DFT results

- Sc2CuSe4 (space group No. 227): r2SCAN meta-GGA volume 23.0 Å^3/atom